Calculated properties

AlTaTi (P6$_3$/mmc) / r2SCAN / high-frequency edge of the phonon DOS 375 cm⁻¹ / phonon band centre 224 cm⁻¹ / θ$_D$ (from mean phonon frequency) 430 K / widest phononic band gap 26 cm⁻¹ / energy of zero-point lattice vibrations 41.7 meV atom⁻¹ / specific heat capacity at constant volume c$_V$ (T = 298 K) 0.262 J/(g K)
6H-perovskite Ru$_2$ErBa$_3$O$_9$ / r2SCAN / high-frequency edge of the phonon DOS 797 cm⁻¹ / phonon band centre 295 cm⁻¹ / θ$_D$ (from mean phonon frequency) 566 K / widest phononic band gap 56 cm⁻¹ / energy of zero-point lattice vibrations 54.9 meV atom⁻¹ / specific heat capacity at constant volume c$_V$ (T = 298 K) 0.331 J/(g K)